Calculated properties

* FeNb₂ (I4/mcm): r2SCAN meta-GGA lowest optical phonon at the zone centre (negative if imaginary) 93.22 cm⁻¹
* thortveitite (scandium disilicate), -1.2% equibiaxial strain in (001): r2SCAN meta-GGA lowest optical phonon at the zone centre (negative if imaginary) 140.4 cm⁻¹, mean electronic relative permittivity 3.334, long-wavelength refractive index (mean over directions) 1.826; vs observed: unstrained Sc2Si2O7 (thortveitite, C2/m): refractive index 1.756 (single crystal, at 589 nm, least principal value)